Calculated properties

formula, symmetry, case, functional, result
ordered Cs₂NiTe₂.₅S₀.₅, Pm, -, evGW0 from r²SCAN, least direct gap by evGW0 1.22 eV
alpha-PbO2-type GeO₂, Pbcn, (021) slab, DFT-r2SCAN, ionization potential 8.43 eV